First-principles data

At the r2SCAN+rVV10 level, a surface Ru atom (bonded to 9 Ru, and to W of the adsorbate; level with the adsorbate-free surface's top heavy atom) beside reacted WOCl4 (split into Cl3OW (on Ru) and Cl (on Ru)) on clean Ru(0001) (surface coverage 0.99 nm⁻²) (remark: other products may be lower) shows a shortest bond length Ru-Ru of 2.55 Å, a longest bond length Ru-Ru of 2.81 Å and a bond length Ru-W (to the adsorbate) of 2.44 Å.